When a (010) film of CrAs (about 7 Å thick, with P for the outermost As) is calculated with LDA, the net moment is 1.19 μB per atom.
When the (100) surface of perovskite CaRuO₃ (film thickness 5.5 Å) is calculated with r2SCAN, the net moment is 0.40 μB per atom.
We ran PBE on the (110) surface of MnCoCuAl [P4mm] (film thickness 8.3 Å) (remark: not the ground state) and found that its net moment is 1.14 μB per atom.
We ran PBEsol on the (112̄0) surface of PdNi₂ [P3̄m1] (film thickness 6.5 Å) and found that its net moment is 0.60 μB per atom.
When the (110) surface of L10 NiFe (film thickness 5.2 Å) is calculated with r2SCAN, the net moment is 1.87 μB per atom.
When the (100) surface of CoCu₄ [C2/m] (film thickness 14.6 Å) is calculated with PBE, the net moment is 0.29 μB per atom.
When the (001) surface of RuCo [P2/m] (film thickness 19.1 Å) is calculated with PBE (remark: doubtful), the net moment is 0.52 μB per atom.
When the (111) surface of L12 Ni₃Fe [Pm3̄m] (film thickness 4.1 Å) is calculated with PBE, the net moment is 1.18 μB per atom.
We ran PBEsol on the (010) surface of CdCoF₄ [Cmmm] (film thickness 13.9 Å) and found that its net moment is 0.50 μB per atom.
When the (110) surface of face-centered cubic Co (film thickness 11.2 Å) is calculated with PBE, the net moment is 1.69 μB per atom.
We ran SCAN on MnFePtNi₉ [Amm2] and found that its net moment is 1.13 μB per atom.
When the (0001) surface of ilmenite-type NiTiO₃ (film thickness 13.6 Å) is calculated with PBEsol, the net moment is 0.39 μB per atom.
We ran PBEsol on the (001) surface of Cu2Sb-type MnAlGe [P4/nmm] (5.8 Å film) and found that its net moment is 0.77 μB per atom.
We ran r2SCAN on CoRhAgCu [P1] and found that its net moment is 0.70 μB per atom.
When Mn2SbAs [P-6m2] is calculated with PBE, the net moment is 1.48 μB per atom.
We ran PBEsol on the (100) surface of Fe₃Co [Pmma] (film thickness 4.0 Å) and found that its net moment is 2.42 μB per atom.